Calculated properties

tetragonal VPd₄Pt₄ (I4/mmm, #139) / r2SCAN / average QTAIM atomic volume of V 9.0 Å³ / average QTAIM atomic volume of Pd 14.5 Å³ / average QTAIM atomic volume of Pt 16.5 Å³
tetragonal Hf₃Al₂ (P4₂/mnm, #136) / r2SCAN / average QTAIM atomic volume of Hf 18.9 Å³ / average QTAIM atomic volume of Al 20.6 Å³
rhombohedral Sc₄NiCu₂Zn (R3̄m, #166) / r2SCAN / average QTAIM atomic volume of Sc 11.6 Å³ / average QTAIM atomic volume of Ni 23.1 Å³ / average QTAIM atomic volume of Cu 21.9 Å³ / average QTAIM atomic volume of Zn 22.5 Å³
rhombohedral FrCr(SeO₄)₂ (R3̄, #148) / r²SCAN+U / average QTAIM atomic volume of Fr 42.4 Å³ / average QTAIM atomic volume of Cr 7.7 Å³ / average QTAIM atomic volume of Se 8.3 Å³ / average QTAIM atomic volume of O 16.0 Å³
monoclinic Na₂Mo₃Te₃O₁₆ (C2, #5) / r2SCAN / average QTAIM atomic volume of Na 9.1 Å³ / average QTAIM atomic volume of Mo 9.0 Å³ / average QTAIM atomic volume of Te 17.2 Å³ / average QTAIM atomic volume of O 15.0 Å³
monoclinic CuMn₂F₉ (C2/m, #12) / r²SCAN+U / average QTAIM atomic volume of Cu 8.4 Å³ / average QTAIM atomic volume of Mn 6.8 Å³ / average QTAIM atomic volume of F 14.6 Å³
tetragonal TiMn₂Al₅ (I4/mmm, #139) / r2SCAN / average QTAIM atomic volume of Ti 12.2 Å³ / average QTAIM atomic volume of Mn 16.0 Å³ / average QTAIM atomic volume of Al 14.4 Å³
orthorhombic Ba₃GaGe₃ (Imm2, #44) / r2SCAN / average QTAIM atomic volume of Ba 30.7 Å³ / average QTAIM atomic volume of Ga 24.5 Å³ / average QTAIM atomic volume of Ge 32.9 Å³
CdPuCl6 (C2/m) / r²SCAN+rVV10 / average QTAIM atomic volume of Cd 15.7 Å³ / average QTAIM atomic volume of Pu 18.0 Å³ / average QTAIM atomic volume of Cl 30.8 Å³
orthorhombic LaAuIn₂ (Cmcm, #63) / r2SCAN / average QTAIM atomic volume of La 23.8 Å³ / average QTAIM atomic volume of Au 27.3 Å³ / average QTAIM atomic volume of In 23.9 Å³
hexagonal Sc₂HfNi₉ (P6₃/mmc, #194) / r2SCAN / average QTAIM atomic volume of Sc 10.4 Å³ / average QTAIM atomic volume of Hf 14.0 Å³ / average QTAIM atomic volume of Ni 13.2 Å³
Ba4Pt2Bi5 (P2/m) / r²SCAN+rVV10 / average QTAIM atomic volume of Ba 28.7 Å³ / average QTAIM atomic volume of Pt 30.3 Å³ / average QTAIM atomic volume of Bi 40.1 Å³
rhombohedral La₂YCu₉ (R3̄m, #166) / r2SCAN / average QTAIM atomic volume of La 21.1 Å³ / average QTAIM atomic volume of Y 15.7 Å³ / average QTAIM atomic volume of Cu 15.3 Å³
monoclinic HgNiPuO₆ (C2/c, #15) / r²SCAN+U / average QTAIM atomic volume of Hg 20.4 Å³ / average QTAIM atomic volume of Ni 7.9 Å³ / average QTAIM atomic volume of Pu 13.3 Å³ / average QTAIM atomic volume of O 13.8 Å³
monoclinic Cs₆SI₂Cl₂ (C2/m, #12) / r²SCAN+rVV10 / average QTAIM atomic volume of Cs 41.4 Å³ / average QTAIM atomic volume of S 45.7 Å³ / average QTAIM atomic volume of I 63.0 Å³ / average QTAIM atomic volume of Cl 39.9 Å³
orthorhombic Y₅GeSe₄ (Immm, #71) / r2SCAN / average QTAIM atomic volume of Y 16.1 Å³ / average QTAIM atomic volume of Ge 34.4 Å³ / average QTAIM atomic volume of Se 32.0 Å³